DFT results

LDA run on SnAlBa [P-6m2] finished: ΔHf = -0.51 eV/atom
PBEsol run on epsilon-tantalum nitride [P-62m], P = 8 GPa finished: frequency of the lowest Γ-point optical mode (negative values denote imaginary frequencies) = 151.0 1/cm
optB88-vdW run on CdSiN2 [I-42d], -1.2% biaxial strain in the (001) plane finished: strain-induced change in total energy = 2.342 meV per atom, avg. in-plane stress (+ = tension) = -2.607 GPa
MACE-MPA-0 (machine-learned potential) run on MoNiGe [Pnma] finished: ΔHf = -0.22 eV/atom
PBEsol run on Cu2ZnCl4 [I-42m], P = 16 GPa (remark: without LO-TO splitting) finished: top zone-centre optical mode = 371 1/cm
TM run on Zn2Cd3MgSe6 [P3m1] (remark: doubtful: it includes the strain energy of another functional's geometry) finished: ΔHf = -0.65 eV/atom
PBEsol run on TaNbN [P-3m1] finished: frequency of the lowest Γ-point optical mode (negative values denote imaginary frequencies) = 70.92 1/cm, phonon-induced electrical resistivity parallel to the basal plane at room temperature = 15.32 μΩ cm, phonon-limited resistivity along the c axis at room temperature = 12.55 μΩ cm, electron-phonon coupling parameter = 0.449, 300 K electron mean free path = 7.576 nm
rVV10 run on ZnSnTe2 [P3m1] finished: frequency of the lowest Γ-point optical mode (negative values denote imaginary frequencies) = 17.97 1/cm